First-principles data

crystal & space group & system & functional & result \\
\hline
AuAg3 intermetallic & I4/mmm, #139 & neutral missing Ag atom (V_Ag) (site 1 of 2), 32-atom cell, Au-rich growth conditions & r²SCAN & formation energy 0.80 eV \\
Pt2AgSe4 (platinum silver selenide) & I41/amd, #141 & P substitutional on Se (P_Se), 1-in-16 replacement & SOGGA & density of states within about 0.4 eV of the Fermi level 0.404 states/eV per atom \\